Simulation summary

rhombohedral Cu6Pt(10-11) (R-3, no. 148), slab thickness = 12.9 Å
functional: MS0
D(E) averaged from about 0.2 eV below to about 0.2 eV above EF: 0.354 states/eV per atom

rhombohedral Pd2MgSr(11-20) (R-3m, no. 166), slab thickness = 9.0 Å
functional: LDA
remark: doubtful
D(E) averaged from about 0.2 eV below to about 0.2 eV above EF: 0.393 states/eV per atom

rhombohedral SnAsTe3 (R3m, no. 160)
functional: r2SCAN+rVV10+SOC
D(E) averaged from about 0.2 eV below to about 0.2 eV above EF: 0.453 states/eV per atom

rhombohedral ZrYHCl(11-20) (R3m, no. 160), slab thickness = 5.3 Å
functional: optB88-vdW
D(E) averaged from about 0.2 eV below to about 0.2 eV above EF: 1.013 states/eV per atom

cubic Rh6Ti2B(111) (Fm-3m, no. 225), slab thickness = 18.0 Å
functional: BLYP
D(E) averaged from about 0.2 eV below to about 0.2 eV above EF: 0.783 states/eV per atom

rhombohedral Al2Co2Ti(11-20) (R3m, no. 160), slab thickness = 8.2 Å
functional: mBEEF
remark: doubtful: the cells may differ in a second way, such as a distortion that only some of them made, so their differences needn't come from the stated change
D(E) averaged from about 0.2 eV below to about 0.2 eV above EF: 0.650 states/eV per atom
spin polarization near the Fermi level: -11.10 %
largest single-site spin moment (m_max): 1.381 μ_B

chromic oxide, (010) slab, approximately 8 Å thick, with V on the outermost Cr sites
functional: r2SCAN
D(E) averaged from about 0.2 eV below to about 0.2 eV above EF: 0.366 states/eV per atom
spin polarization near the Fermi level: 99.97 %
largest single-site spin moment (m_max): 2.918 μ_B

orthorhombic Zn3PtBa(010) (Cmc21, no. 36), slab thickness = 12.0 Å
functional: r2SCAN
D(E) averaged from about 0.2 eV below to about 0.2 eV above EF: 0.459 states/eV per atom

CaPd2Au4 (I4/mmm)
functional: PBEsol
D(E) averaged from about 0.2 eV below to about 0.2 eV above EF: 0.363 states/eV per atom
GH: 40.56 GPa
aggregate Young's modulus Y (VRH): 110.7 GPa
c11: 179.9 GPa
c12: 132.9 GPa
c13: 94.49 GPa

tetragonal Zn4Ru(110) (I4/m, no. 87), slab thickness = 8.8 Å
functional: HSE06
D(E) averaged from about 0.2 eV below to about 0.2 eV above EF: 0.170 states/eV per atom

monoclinic NiPt2Mg8(110) (C2/m, no. 12), slab thickness = 4.3 Å
functional: PBEsol
D(E) averaged from about 0.2 eV below to about 0.2 eV above EF: 0.535 states/eV per atom

tetragonal In5AgAu3(100) (I-4m2, no. 119), slab thickness = 9.2 Å
functional: r2SCAN
D(E) averaged from about 0.2 eV below to about 0.2 eV above EF: 0.390 states/eV per atom